Simulation summary

Task: estimate the rev-vdW-DF2 result for H2 adsorbed on Al/Co-terminated CoAl(110) precovered with 3.3 N(CH3)2 per nm² (0.91 nm² cell).
Answer: intra-adsorbate H–H bond length 0.76 angstrom

Q: What does harmonic transition-state theory on r²SCAN+rVV10//rev-vdW-DF2 give for the reaction Ti(C6H6)2* → Ti(cyclo[CCHCHCHCHCH])(C6H6)* + H* on Si-terminated C54-TiSi2(111) precovered with 5.5 I per nm² (1.82 nm² cell) (remark: the same calculation in rev-vdW-DF2 missed its lab check on clean surfaces' barriers; the barrier may be too low, as DFT didn't follow the whole path; any barrier to entering the layer is left out; may be too fast, as any rise to the separated fragments isn't counted)?
A: The log₁₀ of the reaction probability per gas-surface collision at 300 °C, without blocking by the layer is -1.1.

Q: What does LC-ωPBE-D3(BJ)/SMD//B3LYP-D4 give for the aqueous cleavage of the B-N bond of B(NH2)2-NHB(NH2)2 (a cluster model of boron nitride) by acid hydrolysis with H3O⁺ (3 further explicit waters, etchant at 1 mol/L, associative path) (remark: this method missed its lab check; probably overstates the barrier, as another protonated group would leave first)?
A: The Gibbs free energy barrier at 25 °C (largest rise from the reactants or any preceding minimum) is 57.4 kJ/mol and the log10(k_Eyring/s⁻¹) per bond at 25 °C with 1 mol/L etchant is 2.7.

Q: What does RPBE//rev-vdW-DF2 give for CH3NH2 on Pt(111) (remark: the same calculation in rev-vdW-DF2 missed its lab check on binding energies)?
A: The harmonic free energy of adsorption at 10 Pa and 200 °C is 0.63 eV, the harmonic free energy of adsorption at 10 Pa and 300 °C is 0.87 eV and the harmonic free energy of adsorption at 10 Pa and 400 °C is 1.12 eV.

Task: estimate the optB86b-vdW on r²SCAN geometries result for vacancy-mediated migration of Bi in TiN (titanium nitride) (space group #225) (on Ti's site, paired with a vacancy of Ti) (remark: not checked against measurements; activation energies built on it missed their lab check).
Answer: migration energy for three-dimensional diffusion 3.61 eV and E_saddle,max (solute hops) − E_min (solute–vacancy pair) 2.23 eV

Task: estimate the r²SCAN+rVV10 result for the ligand transfer F* + Hhfac → hfac* + HF, which hands hfac to a top Zr atom (originally bonded to 6 F) on non-crystalline ZrF4 (1.39 nm² cell) (remark: not checked against measurements; one site of one small amorphous model).
Answer: reactant adsorption energy before reaction (negative means binding) -1.27 eV, reaction energy from the separated reactants to the adsorbed products, before desorption -0.73 eV and energy of reaction from isolated reactants to desorbed products, with the surface in its most stable structure found -0.29 eV

Task: estimate the r²SCAN+rVV10 with PBEsol's Born charges and ε∞ result for GdScO3 perovskite ((111) film at 0% biaxial strain, space group P21/c, pseudocubic axes a ≤ b ≤ c, single domain at 0 K and fixed strain) (remark: not checked against measurements; functionals give different space groups).
Answer: isotropic average of the static dielectric tensor 27.8, static dielectric constant εs normal to the film plane 25.9, static relative permittivity along the a axis 31.5, zero-frequency dielectric constant for E ∥ b 26.0 and static dielectric constant along c 26.0

Task: estimate the HSE06 on r²SCAN geometries result for an In atom (neighbours O at 2.16, 2.20, 2.21, 2.22 and 2.49 Å; H at 1.81 Å; nearest metal Ga at 3.02 Å; 1.81 Å from the defect) at an O vacancy with one H 2.1 Å away (charge -1; as H on metal; the missing O was bonded to 1 In and 2 Ga; the metals nearest to the vacant site are Ga at 1.6 Å, Ga at 1.6 Å, In at 2.3 Å, Ga at 3.5 Å and Ga at 3.8 Å) in amorphous In-Ga-Zn oxide (In:Ga:Zn = 2:3:1) (remark: such values missed their lab check, which had only other elements; a learned potential made the glass; metals trap two of the electrons, and in HSE06 such forms are almost never as stable as charge +1).
Answer: ¹¹⁵In nuclear quadrupole coupling constant (C_Q) -321 MHz and EFG tensor asymmetry 0.28

Q: What does ωB97X-D3(BJ) give for the gas-phase insertion GeH4 + SiF2 → GeH3SiHF2?
A: The Hirshfeld charge at the Ge center of the product is 0.19 e and the Hirshfeld charge at the Si center of the product is 0.42 e.

Task: estimate the PBEsol on HSE06 geometries result for the Si–Al complex (Si_C–Al_Si) in 4H-silicon carbide (4H polytype, charge 0, spin 1/2, on the quasi-cubic site of C and the quasi-cubic site of Si, about C3v symmetry, nucleus: Al with 3 C at 1.93 Å and 1 Si at 2.36 Å, part of the defect, 2.36 Å from the atom with the most spin) (remark: the isotropic part lacks core polarization).
Answer: ²⁷Al isotropic hyperfine coupling constant 0.08 MHz and ²⁷Al dipolar hyperfine coupling b (A∥ = a_iso + 2b) 15.2 MHz

Task: estimate the detailed balance with unit sticking on r²SCAN+rVV10//rev-vdW-DF2 result for ScCl3 adsorbed on Sc/Si-terminated ScSi(010) (axes c < a < b) (remark: the same calculation in rev-vdW-DF2 missed its lab check on binding energies).
Answer: log10 of the thermal desorption rate constant k_des in s⁻¹ at 200 °C -26.6, log10 of the thermal desorption rate constant k_des in s⁻¹ at 300 °C -18.9 and log10 of the thermal desorption rate constant k_des in s⁻¹ at 400 °C -13.6

Q: What does HSE06 give for B-site Cu in c-boron nitride (q = -1, spin S = 1/2) (remark: rough, as its electronic state depends on the k-points; the force constants are rough)?
A: The stretching force constant between copper and each of its 2 nearest nitrogen atoms is 17.7 eV/Å² and the Cu–N stretching force constant for the 3rd to 4th nearest N atoms is 16.6 eV/Å².

Task: estimate the r²SCAN result for an O atom (bonded to 1 Ga and 2 Zn; 3.41 Å from the defect) at an O vacancy holding two H (charge +2; as one H on metal and a hydroxyl; the missing O was bonded to 2 Ga and 1 Zn; nearest metals Zn at 1.7 Å, Ga at 1.8 Å, Ga at 3.0 Å, Ga at 3.1 Å and Ga at 3.6 Å) in amorphous Ga-Zn oxide (Ga:Zn = 1:1) (remark: not checked against measurements; a learned potential made the glass; includes a lasting rearrangement of the glass; without the cell's charged background, about 0.2 eV higher per unit of positive charge; with the core hole its sign may differ).
Answer: ΔEB(O 1s, initial state) with respect to the pristine-film O average -0.37 eV and initial-state oxygen 1s core-electron binding energy minus that of the same atom without the defect 0.24 eV

Task: estimate the DD-PBE0 on HSE06 geometries result for the Si–B complex (Si_Al–B_Al) in AlN (aluminum nitride) (charge 0, spin 1/2, about C1 symmetry, nucleus: Al with 4 N at 1.89 to 1.94 Å, 3.09 Å from the atom with the most spin) (remark: the isotropic part lacks core polarization).
Answer: ²⁷Al isotropic hyperfine coupling constant 29.4 MHz and ²⁷Al dipolar hyperfine coupling b (A∥ = a_iso + 2b) 1.83 MHz

Q: What does ωB97X-D3(BJ) give for the reactant-side complex (gas-phase protolysis, WO(OH)3F + H2O → WO(OH)4 + HF) (singlet)?
A: The entropy relative to the separated reactants at 298 K and 1 bar is -138.1 J/(mol K) and the Hirshfeld group charge Q of the atoms originating from the first reactant is -0.18 e.

Q: What does PBEsol give for diffusion of Mg along the coincidence interface between Cu(111) and N-terminated TiN(111) (matched at 4:3 surface cells, rotated by 30°, TiN strained by -2.4% and -2.4%) (remark: the same calculation in r2SCAN missed its lab check; an idealized interface)?
A: The segregation energy referenced to the solute's lowest-energy site in bulk Cu (negative values favor segregation) is -1.02 eV.